[r2SCAN] PbSn4Se5 in C2/m, (100) surface, 18.3 Å film (remark: doubtful: the cells may differ in a second way, such as a distortion that only some of them made, so their differences needn't come from the stated change): electron affinity = 4.42 eV
[vdW-DF-C09] Mg2Nb2O7 in C2/m, (010) surface, 13.1 Å film: electron affinity = 3.35 eV
[r2SCAN] YAgSe2 in P212121, (001) surface, 6.8 Å film: electron affinity = 3.91 eV
[r2SCAN] monoclinic Zn₂WO₄ in C2/c, (001) face, 6.5-Å-thick slab (remark: doubtful: the cells may differ in a second way, such as a distortion that only some of them made, so their differences needn't come from the stated change): electron affinity = 3.42 eV
[PBEsol] monoclinic LaScNiS₃ in P2₁/m, (010) face, 5.6-Å-thick slab: electron affinity = 3.80 eV
[PBEsol] orthorhombic ordered CdS₀.₆Te₀.₄ in Imm2, (100) face, 4.3-Å-thick slab: electron affinity = 3.64 eV
[HSEsol] tetragonal Cs₂TeCl₄Br₂ in I4/mmm, (100) face, 7.5-Å-thick slab: electron affinity = 3.44 eV
[HSE06] orthorhombic Al₂VO₅ in Cmcm, (001) face, 4.8-Å-thick slab: electron affinity = 3.23 eV
[HISS+SOC] tetragonal Cs₂RuO₂Cl₄ in I4/mmm, (100) face, 10.9-Å-thick slab: electron affinity = 4.66 eV
[optB86b-vdW] monoclinic Cd₂P₃I in C2/c, (010) face, 13.9-Å-thick slab: electron affinity = 4.48 eV
[vdW-DF2] tetragonal Tl₂ZnSiTe₄ in I4̄2m, (100) face, 4.2-Å-thick slab: electron affinity = 4.70 eV
[HISS] Ga₆Te₄SeS, neutral sulfur-on-tellurium antisite defect (S_Te) (site 4 of 4) in a sheet, 60 atoms per supercell (remark: doubtful): electron affinity = 3.49 eV
[MS-PBEl] rhombohedral BeHgS₂ in R3m, (112̄0) face, 9.3-Å-thick slab: electron affinity = 3.92 eV
[r2SCAN] orthorhombic KCN in Pmmn, (001) face, 21.1-Å-thick slab: electron affinity = 1.65 eV
[r2SCAN] CaCuBi, (110) film, about 9 Å thick, with Sr for the outermost Ca: electron affinity = 2.61 eV
[r2SCAN+D3(BJ)] tetragonal BeZn₃Te₄ in I4̄2m, (100) face, 11.9-Å-thick slab: electron affinity = 4.42 eV
[r2SCAN+rVV10] In₃GaSe₃S, zinc-on-gallium substitution (Zn_Ga) in a sheet, site fraction 1/4: electron affinity = 5.59 eV
[PBEsol] rhombohedral MgSc₂MnO₆ in R3̄, (112̄0) face, 5.3-Å-thick slab: electron affinity = 4.62 eV
[HISS] AgBS2 in P21, (100) surface, 13.0 Å film: electron affinity = 4.00 eV
[AM05] tetragonal BaAgSF in P4/nmm, (100) face, 12.6-Å-thick slab: electron affinity = 2.24 eV
[HISS] Ge3Si in I-42d, (110) surface, 4.0 Å film, hydrogen-capped: electron affinity = 2.45 eV
[LAK] Si, (311) face, 9.8-Å-thick slab passivated with hydrogen: electron affinity = 3.38 eV
[PBEsol] Rb2CdZn2O4 in C2/m, (110) surface, 13.1 Å film: electron affinity = 2.44 eV
[HSE06] cubic Cs₂ScAgF₆ in Fm3̄m, (110) face, 9.5-Å-thick slab: electron affinity = 2.80 eV